Calculated properties

Q: What does LDA give for ordered CdS0.5Te0.5 (Cm, No. 8) (remark: doubtful: it includes the strain energy of another functional's geometry)?
A: The ΔHf is -0.45 eV per atom.

Q: What does GGA-PBEsol give for O6PbSnTi2 (P4mm, No. 99)?
A: The ΔHf is -2.41 eV per atom.

Q: What does LDA give for CuSn3Zr5 (P63/mcm, No. 193) (+3% strain applied along the [0001] axis)?
A: The computed band gap is 0.00 eV.

Q: What does r2SCAN+rVV10 give for Mn3C (trimanganese carbide) (Cmcm, No. 63) (under 6 GPa) (remark: doubtful)?
A: The electronic density of states near the Fermi level (within about 0.2 eV) is 1.033 states/eV per atom.

Q: What does GW (G₀W₀@PBEsol) give for Na2GeO3 (sodium metagermanate) (Cmc21, No. 36)?
A: The computed lowest direct bandgap is 5.876 eV.

Q: What does rigid-ion Morse (force field) give for ZnSiO3 (zinc metasilicate) (C2/m, No. 12) (under uniaxial strain of +3% in the [010] direction, other dimensions fixed) (remark: doubtful: it relaxed to a cell whose proportions differ from the given one's by over 8%; without LO-TO splitting)?
A: The ω_max(Γ) is 943 cm⁻¹.

Q: What does GGA-PBEsol give for sidorenkite (CMnNa3O7P) (-2% strain applied along the [001] axis)?
A: The net spin moment is 0.38 μB/atom.

Task: estimate the GGA-PBEsol result for θ-tantalum(III) nitride (-0.5% (0001) biaxial strain).
Answer: a-axis lattice constant 2.909 angstrom, cell parameter along the c axis 2.876 angstrom, calculated density 15.36 g/cc, avg. NN distance rNN 2.211 angstrom, shortest N–neighbor distance in the first coordination shell 2.211 angstrom and maximum distance from N to its first-shell neighbors 2.211 angstrom
As measured, unstrained TaN (hexagonal) has a density of 14.34 g/cm³ (X-ray). As measured, unstrained TaN (δ, WC type, P-6m2) has a = 2.925, c = 2.876 Å (N-deficient, TaN0.80-TaN0.90).